Compound  Space group  Method  Result
GePdSc2  P2_1/m  r²SCAN  Ge 4p PDOS per atom integrated over occupied states 3.5; DOS-weighted average of E − E_F over occupied Ge 4p states -2.62 eV
FrI3Yb  Cmcm  r2SCAN+rVV10  Yb 5d PDOS per atom integrated over occupied states 1.5; Yb 4f PDOS per atom integrated over occupied states 14; Yb 4f-band center vs. VBM (occupied states) -0.05 eV; I 5p PDOS per atom integrated over occupied states 5.4; I 5p-band center vs. VBM (occupied states) -4.25 eV
La3O4Te  P4/mmm  r²SCAN  Te 5s PDOS per atom integrated over occupied states 1.8; DOS-weighted average of E − E_F over occupied Te 5s states -9.89 eV; Te 5p PDOS per atom integrated over occupied states 4.4; DOS-weighted average of E − E_F over occupied Te 5p states -1.21 eV
ErHO5S  P2_1/c  r²SCAN  Er 5d PDOS per atom integrated over occupied states 1.2; Er 5d-band center vs. VBM (occupied states) -3.73 eV; H 1s PDOS per atom integrated over occupied states 0.3; H 1s-band center vs. VBM (occupied states) -5.18 eV; S 3p PDOS per atom integrated over occupied states 1.2; S 3p-band center vs. VBM (occupied states) -6.25 eV